Simulation summary

Q: What does r²SCAN give for the C_i^{0} defect in Ti3Al2 (R-3m) (35-atom supercell)?
A: The maximum atomic displacement in the host lattice is 0.296 Å.